B2H6 adsorbed on α-cristobalite SiO2(101) with 4.9 single silanols per nm², coverage 0.61 per nm², intact; ωB97M-V//r2SCAN+rVV10 (remark: the same calculation in r2SCAN+rVV10 missed its lab check); adsorption energy (negative if bound): -0.30 eV
hydroxylated α-Al2O3(0001) (15.3 bridging OH per nm²) with adsorbed NF3, adsorbed without dissociation, 0.73/nm²; r2SCAN+rVV10 (remark: not checked against measurements); adsorption energy (negative if bound): -0.25 eV
SiH4/Si(100)-(2×1)-F (one F bonded to each dimer atom), adsorbed without dissociation, 0.85/nm²; RPA@PBEsol//r2SCAN+rVV10 (remark: not checked against measurements); adsorption energy (negative if bound): -0.16 eV